Calculated properties

pristine W(110), reaction [C2H5O]* + MoF6 → F* + [C2H5O]MoF5 at a full inhibitor layer of ethanol (bound by EtOH → C2H5O* + ½ H2; 6.7 per nm²), surface cell area 1.48 nm², p = 10 Pa / transition-state theory on optB88-vdW//r2SCAN+rVV10 (remark: not checked against measurements; from a constrained structure, not a true saddle; the adsorbed precursor is ionized, so this holds only at about one per cell; the top may be a constrained point on the way into the layer; with estimated vibrations) / log10 of the rate constant of the reaction from the adsorbed state in s⁻¹ (400 °C) 0.0
amorphous HfO2 with 6.7 OH per nm², reaction GaCl3 → GaCl2* + Cl* at a full inhibitor layer of aniline (bound by aniline + OH* → C6H6N* + H2O; 4.2 per nm²), less one molecule per cell,, 1.19 nm² cell, gas at 10 Pa / transition-state theory on rev-vdW-DF2//r2SCAN+rVV10 (remark: not checked against measurements; one patch of a glass that a learned potential made; with estimated vibrations) / log10 of the rate constant of the reaction from the adsorbed state in s⁻¹ (250 °C) 6.3
amorphous Al2O3 surface bearing 7.2 OH groups per nm², reaction [C2H5O]* + Mo(NtBu)2(NMe2)2 → NMe2* + [C2H5O]Mo(NtBu)2(NMe2) (Mo(NtBu)2(NMe2)2 = bis(tert-butylimido)bis(dimethylamido)molybdenum) at a full inhibitor layer of ethanol (bound by EtOH + OH* → C2H5O* + H2O; 5.4 per nm²), less one molecule per cell,, surface cell area 1.11 nm², p = 10 Pa / transition-state theory on HSE06-D3(BJ)//r2SCAN+rVV10 (remark: not checked against measurements; crowded by its periodic images; from a constrained structure, not a true saddle; one patch of a glass that a learned potential made; the constraint may raise the top; the slab has a lower form; with estimated vibrations) / log10 of the rate constant of the reaction from the adsorbed state in s⁻¹ (250 °C) -9.4
amorphous MoO3 slab with a surface OH density of 4.1 per nm², modeling the native oxide on molybdenum, reaction O-H* + HfCl4 → O-HfCl3* + HCl at a full inhibitor layer of ethanol (bound by EtOH + OH* → C2H5O* + H2O; 3.4 per nm²), surface cell area 1.46 nm², p = 10 Pa / transition-state theory on rev-vdW-DF2//r2SCAN+rVV10 (remark: not checked against measurements; from a constrained structure, not a true saddle; one patch of a glass that a learned potential made; with estimated vibrations) / log10 of the rate constant of the reaction from the adsorbed state in s⁻¹ (250 °C) 3.7
bare TiN(100) slab, reaction Y(MeCp)3 → Y(MeCp)2* + MeCp* (Y(MeCp)3 = tris(methylcyclopentadienyl)yttrium) at a full inhibitor layer of butanethiol (bound by BuSH → C4H9S* + ½ H2; 5.6 per nm²), surface cell area 1.78 nm², p = 10 Pa / transition-state theory on optB88-vdW//r2SCAN+rVV10 (remark: not checked against measurements; a structure isn't fully relaxed; a surface atom is drawn up, over an unknown barrier; from a constrained structure, not a true saddle; its electronic state is in doubt; the reference layer relaxed to a lower form; with estimated vibrations) / log10 of the rate constant of the reaction from the adsorbed state in s⁻¹ (250 °C) -66.8
amorphous SiO2 surface bearing 4.1 OH groups per nm², reaction [C5H13O2Si]* + Ru(PhEt)(Et-chd) → [C5H13O2Si]Ru(PhEt)* + Et-chd (Ru(PhEt)(Et-chd) = (1-ethyl-1,4-cyclohexadiene)(ethylbenzene)ruthenium) at a full inhibitor layer of trimethoxy(propyl)silane (bound by Si(nPr)(OMe)3 + H* → SiC5H13O2* + CH4O; 2.8 per nm²), surface cell area 1.45 nm², p = 10 Pa / transition-state theory on r2SCAN+rVV10 (remark: not checked against measurements; from a constrained structure, not a true saddle; one patch of a glass that a learned potential made; the constraint may raise the top; the slab has a lower form; the true top may be higher; with estimated vibrations) / log10 of the rate constant of the reaction from the adsorbed state in s⁻¹ (250 °C) -17.0
Ru(0001) surface covered by disordered RuO2 with 3.8 OH/nm² (Ru native-oxide model), reaction hexyne → C6H9* + H* (by C-H scission; hexyne = 3-hexyne), surface cell area 1.57 nm², p = 10 Pa / transition-state theory on rev-vdW-DF2//r2SCAN+rVV10 (remark: this method missed its lab check on sticking probabilities; its electronic state is in doubt; one patch of a glass that a learned potential made; with estimated vibrations) / log10 of the rate constant of the reaction from the adsorbed state in s⁻¹ (250 °C) 2.9
fully H-covered 4H-SiC(0001) with one adatom on each top Si site, reaction Si-H* + Ru(dmbd)(CO)3 → Si-Ru(CO)3(dmbd·H)* (Ru(dmbd)(CO)3 = tricarbonyl(2,3-dimethylbutadiene)ruthenium), surface cell area 0.98 nm², p = 10 Pa / transition-state theory on optB88-vdW//r2SCAN+rVV10 (remark: r2SCAN+rVV10 missed its lab check on sticking probabilities; on the hexagonally stacked one of this polytype's two terraces; with estimated vibrations) / log10 of the rate constant of the reaction from the adsorbed state in s⁻¹ (250 °C) -7.7
hydroxylated hexagonal La2O3(0001), with 10.0 OH per nm², reaction O-H* + MoCl5 → O-MoCl4* + HCl at a full inhibitor layer of butanethiol (bound by BuSH + OH* → C4H9S* + H2O; 5.8 per nm²), 1.20 nm² cell, gas at 10 Pa / transition-state theory on r2SCAN+rVV10 (remark: not checked against measurements; from a constrained structure, not a true saddle; the slab has a lower form; the surface has many forms, and lower ones may exist; with estimated vibrations) / log10 of the rate constant of the reaction from the adsorbed state in s⁻¹ (400 °C) -22.4
amorphous Si3N4 with 4.3×10¹⁴ cm⁻² NH2 and 4.3×10¹⁴ cm⁻² NH, reaction Mo(CO)6 → MoC6O6(NH2)* (in which the surface's Si-N bond parts, with what it took from the surface in brackets) at a full inhibitor layer of octylphosphonic acid (bound by OctPO3H2 + NH2* → PC8H18O3* + NH3; 4.3 per nm²), surface cell area 1.16 nm², p = 10 Pa / transition-state theory on ωB97M-V//r2SCAN+rVV10 (remark: not checked against measurements; from a constrained structure, not a true saddle; its edge-sharing tetrahedra may be unusually reactive; one patch of a glass that a learned potential made; other bonds change too; the slab has a lower form; with estimated vibrations) / log10 of the rate constant of the reaction from the adsorbed state in s⁻¹ (250 °C) -67.9
hydrogen-terminated silicon (110) surface with one H atom on each topmost Si, reaction Si-H* + Si3H8 → Si-SiH2(SiH3)* + SiH4, surface cell area 1.25 nm², p = 10 Pa / transition-state theory on HSE06-D3(BJ)//r2SCAN+rVV10 (remark: r2SCAN+rVV10 missed its lab check on sticking probabilities; with estimated vibrations) / log10 of the rate constant of the reaction from the adsorbed state in s⁻¹ (250 °C) -10.8
wz-CoO(0001) with 5.7 bridging OH nm⁻², as a model of the native oxide on cobalt, reaction MoO2Cl2 → MoO2Cl* + Cl* at a full inhibitor layer of butylphosphonic acid (bound by BuPO3H2 → PC4H10O3* + H*; 2.8 per nm²), surface cell area 1.40 nm², p = 10 Pa / transition-state theory on rev-vdW-DF2//r2SCAN+rVV10 (remark: not checked against measurements; this method nearly closes the oxide's gap; with estimated vibrations) / log10 of the rate constant of the reaction from the adsorbed state in s⁻¹ (400 °C) 5.2
bare Cu(111), reaction HfCp(NMe2)3 → Hf(C5H5)(NMe2)2* + NMe2* (HfCp(NMe2)3 = (cyclopentadienyl)tris(dimethylamido)hafnium) at a full inhibitor layer of isopropanol (bound by iPrOH → C3H7O* + ½ H2; 3.4 per nm²), 1.48 nm² cell, gas at 10 Pa / transition-state theory on rev-vdW-DF2//r2SCAN+rVV10 (remark: not checked against measurements; the inhibitors move aside, over an unknown barrier; with estimated vibrations) / log10 of the rate constant of the reaction from the adsorbed state in s⁻¹ (250 °C) -13.7
amorphous Si2N2O with 1.7 NH2, 3.4 OH and 3.4 NH per nm², reaction O-[C3H9Si]* + Hf(NMe2)4 → O-Hf(NMe2)3* + [C3H9Si]NMe2 (Hf(NMe2)4 = tetrakis(dimethylamido)hafnium) at a full inhibitor layer of (dimethylamino)trimethylsilane (bound by SiMe3(NMe2) + H* → SiC3H9* + C2H7N; 2.5 per nm²), less one molecule per cell,, 1.18 nm² cell, gas at 10 Pa / transition-state theory on optB88-vdW//r2SCAN+rVV10 (remark: not checked against measurements; from a constrained structure, not a true saddle; its edge-sharing tetrahedra may be unusually reactive; one patch of a glass that a learned potential made; the slab has a lower form; with estimated vibrations) / log10 of the rate constant of the reaction from the adsorbed state in s⁻¹ (250 °C) -16.4
hydroxylated m-ZrO2(-111) with 4.5 bridging OH/nm², reaction O-H* + MoO2Cl2 → O-MoO2Cl* + HCl at a full inhibitor layer of (dimethylamino)trimethylsilane (bound by SiMe3(NMe2) + H* → SiC3H9* + C2H7N; 3.0 per nm²), surface cell area 1.33 nm², p = 10 Pa / transition-state theory on rev-vdW-DF2//r2SCAN+rVV10 (remark: not checked against measurements; from a constrained structure, not a true saddle; the top may be a constrained point on the way into the layer; with estimated vibrations) / log10 of the rate constant of the reaction from the adsorbed state in s⁻¹ (400 °C) 1.2
a-WO3 with 4.1 OH/nm² (W native oxide model), reaction O-H* + Ru(EtCp)(NC4H4) → O-Ru(NC4H4)* + EtCpH (Ru(EtCp)(NC4H4) = (ethylcyclopentadienyl)(pyrrolyl)ruthenium), surface cell area 1.46 nm², p = 10 Pa / transition-state theory on r2SCAN+rVV10 (remark: this method missed its lab check on sticking probabilities; a lower path may exist; one patch of a glass that a learned potential made) / log10 of the rate constant of the reaction from the adsorbed state in s⁻¹ (250 °C) -1.6
AlN(0001), with NH2 on three in four of the top Al atoms and NH3 on the rest, carrying the product of Mo(PhEt)2 → Mo(PhEt)* + PhEt, reaction Mo(PhEt)* + H2 → MoH(PhEt·H)*, surface cell area 1.00 nm², p = 10 Pa / transition-state theory on rev-vdW-DF2//r2SCAN+rVV10 (remark: not checked against measurements; a higher saddle may lie on the way; a lower path may exist; its electronic state is in doubt; the adsorbed and transition states count from slightly different forms of the surface; the polar slab has an unscreened field; the precursor's own reaction is doubtful; the reference surface relaxed to a lower form; with estimated vibrations) / log10 of the rate constant of the reaction from the adsorbed state in s⁻¹ (250 °C) 2.7
pristine Ru(0001), reaction HfCp(NMe2)3 → Hf(C5H5)(NMe2)2* + NMe2* (HfCp(NMe2)3 = (cyclopentadienyl)tris(dimethylamido)hafnium) at a full inhibitor layer of 1-octanethiol (bound by OctSH → C8H17S* + ½ H2; 5.7 per nm²), less one molecule per cell,, surface cell area 1.57 nm², p = 10 Pa / transition-state theory on optB88-vdW//r2SCAN+rVV10 (remark: not checked against measurements; from a constrained structure, not a true saddle; the inhibitors move aside, over an unknown barrier; the reference layer relaxed to a lower form; with estimated vibrations) / log10 of the rate constant of the reaction from the adsorbed state in s⁻¹ (250 °C) -47.3
amorphous Ta2O5 with 4.7 OH per nm², carrying the product of Ru(chd)(CO)3 → Ru(chd)(CO)2* + CO, reaction Ru(chd)(CO)2* + H2 → RuH(CO)2(chd·H)* (and then RuC8H10O2 leaves to the gas), 1.27 nm² cell, gas at 10 Pa / transition-state theory on optB88-vdW//r2SCAN+rVV10 (remark: not checked against measurements; a higher saddle may lie on the way; a lower path may exist; one patch of a glass that a learned potential made; the precursor's own reaction is doubtful; the saddle may be that of another motion; the slab has a lower form) / log10 of the rate constant of the reaction from the adsorbed state in s⁻¹ (250 °C) 3.6
hydroxylated wurtzite ZnO(0001), with 5.6 bridging OH per nm², reaction [C4H9S]* + Ru(EtCp)2 → EtCp* + [C4H9S]Ru(EtCp) (Ru(EtCp)2 = bis(ethylcyclopentadienyl)ruthenium) at a full inhibitor layer of butanethiol (bound by BuSH + OH* → C4H9S* + H2O; 5.5 per nm²), less one molecule per cell,, 1.44 nm² cell, gas at 10 Pa / transition-state theory on optB88-vdW//r2SCAN+rVV10 (remark: not checked against measurements; from a constrained structure, not a true saddle; the polar slab has an unscreened field; with estimated vibrations) / log10 of the rate constant of the reaction from the adsorbed state in s⁻¹ (250 °C) -39.4
bare NiAl(110), reaction Hf(OtBu)4 → Hf(OtBu)3* + OtBu* (Hf(OtBu)4 = tetrakis(tert-butoxo)hafnium), 0.92 nm² cell, gas at 10 Pa / transition-state theory on optB88-vdW//r2SCAN+rVV10 (remark: r2SCAN+rVV10 missed its lab check on sticking probabilities; crowded by its periodic images; the saddle may be that of another motion; with estimated vibrations) / log10 of the rate constant of the reaction from the adsorbed state in s⁻¹ (250 °C) 0.6